Computed values

cubic Cs₂SCl₆ [Fm-3m] by G0W0 with the Bethe-Salpeter equation (from r2SCAN) (remark: estimated for the indirect exciton, with the direct one at 3.46 eV) => calculated G0W0+BSE optical gap 3.21 eV
tetragonal LaHfPd₆ [P4/mmm], neutral missing Pd atom by r2SCAN => M_tot(with vacancy) − M_tot(pristine) 0.00 Bohr magnetons
(210)-oriented B2 SmZn surface by r2SCAN => work function 3.26 eV
ZnTa2N4 [Fd-3m] by r2SCAN => net magnetic moment μ 0.00 Bohr magnetons per atom
monoclinic Ni₂V₂O₇ [C2/m] by r2SCAN+U => largest atom-resolved magnetic moment 1.70 Bohr magnetons, Js 0.00 T, energy by which FM order is favored over the best competing order -1 meV per magnetic atom
hexagonal Nd₃AgSiS₇ [P6₃] by the study of doping limits (r2SCAN+rVV10, against HSE06's band edges) => CBM energy minus n-type Fermi-level pinning energy 0.875 eV
rhombohedral LaGd₂Ni₉ [R-3m] by r2SCAN => K0 134 GPa
monoclinic Pb₂MgUO₆ [P2₁/c] by r2SCAN => shear elastic modulus 42 GPa, modulus of elasticity 109 GPa
orthorhombic LiNdTi₂O₆ [Pmc2₁] by r2SCAN (remark: 4f moments left out) => extraction voltage of the most weakly bound Li atom 5.15 V, partial atomic volume of the most easily extracted lithium atom -1.4 Å^3, binding energy of the most weakly bound Li atom 5.15 eV, ΔM_tot of the cell on removal of one Li atom 1 Bohr magnetons
orthorhombic AgTaS₃ [Cmcm] by r2SCAN => net magnetic moment μ 0.00 Bohr magnetons per atom
Hf5TiC5 [C2/m] by r2SCAN => shear elastic modulus 156 GPa, modulus of elasticity 378 GPa
cubic La₂Ir₂O₇ [Fd-3m] by PBEsol => density ρ 9.07 g cm⁻³, decomposition energy ΔEd (compound minus competing phases) 21 meV atom⁻¹, density of states at the Fermi level 0.51 per eV per atom
alpha-Bi₂Ti₄O₁₁ by r2SCAN => formation energy -2.75 eV atom⁻¹
monoclinic Ca₅Si₂ [C2/c], NM calculation by r2SCAN => V/N 30.6 A^3/atom
beta-SrNH by r2SCAN => r2SCAN high-frequency relative permittivity 4.27
orthorhombic LiGaO₂ [Pna2₁] by r2SCAN => net magnetic moment μ 0.00 Bohr magnetons per atom
monoclinic Na₂Ba₆Si₄O₁₅ [P2₁/c] by HSE06 => calculated minimum direct band gap 6.02 eV
(02-21)-oriented trigonal CuIr₂O₆ surface [P321] by r2SCAN => surface energy per unit area 1.56 J/m^2
Ca3Bi2Te6 [R-3m], (0001) surface by r2SCAN+rVV10 => VBM depth below vacuum 5.83 eV
Mg2RhIn5 [P4/mmm], (110) surface by r2SCAN (remark: on (110), O next to In and Mg, H to Rh) => r²SCAN co-adsorption energy of adjacent H₂O fragments -1.75 eV
orthorhombic Ti₃MoB₄ [Amm2] by a learned potential, on slabs that it relaxed and DFT didn't => Wulff-averaged surface energy from slabs optimized by a machine learning interatomic potential without DFT relaxation 3.49 J/m^2, relative area of the predominant {hkl} family on the equilibrium crystal shape (ECS), from MLIP-optimized slabs without DFT reoptimization 36 %, flatness of the Wulff construction from slabs optimized with a machine-learned interatomic potential and not with DFT 1.049, Wulff shape elongation (MLIP-relaxed slabs, no DFT relaxation) 1.04, Wulff particle sphericity Ψ (surface slabs relaxed by a machine-learning force field, not DFT) 0.96
LaFeSi2 [Cmcm] by r2SCAN => V/N 18.6 A^3/atom
orthorhombic Mg₄ZnSe₅ [Cmc2₁] by HSE06 => calculated minimum direct band gap 3.38 eV
A-site-ordered perovskite NdCu₃Mn₄O₁₂ by r2SCAN => density ρ 6.45 g cm⁻³, decomposition energy ΔEd (compound minus competing phases) -4 meV atom⁻¹, density of states at the Fermi level 0.20 per eV per atom